First-principles data

formula & space group & functional & remark & highest-frequency Γ mode without LO–TO splitting [cm⁻¹] \\
\hline
Hf2ZrTa3Cr6 & Cmmm, no. 65 & PET-OMat-S (machine-learned potential) & without LO-TO splitting & 219 \\
InGa2P3 & I-4m2, no. 119 & GFN1-xTB (tight binding) & without LO-TO splitting & 348 \\
CsNaOsO4 & I-4 & DFT (PBEsol) & without LO-TO splitting & 888 \\
ordered Cd0.4Zn0.6S0.4Se0.6 & R3m, no. 160 & DFT (PBEsol) & without LO-TO splitting & 322 \\
PbSb2SnO6 & R3, no. 146 & DFT (PBEsol) & without LO-TO splitting & 666 \\
SrInP & P3m1 & r2SCAN meta-GGA & without LO-TO splitting & 237 \\
BeCdHgTe3 & Cm, no. 8 & PET-OMAD-S+D3(BJ) (machine-learned potential) & without LO-TO splitting & 463 \\
SrSnF6 & P312, no. 149 & r2SCAN meta-GGA & without LO-TO splitting & 589 \\
LaFeCo2 & R-3m, no. 166 & HSE06 hybrid DFT & without LO-TO splitting & 235 \\
Sn2GeSiO8 & Imm2 & DFT (PBEsol) & without LO-TO splitting & 825 \\
yttrium oxyfluoride & P2_1/c, no. 14 & DFT (PBEsol) & without LO-TO splitting & 602 \\
Zr6Al3CN2 & C2/m & DFT (PBEsol) & without LO-TO splitting & 607 \\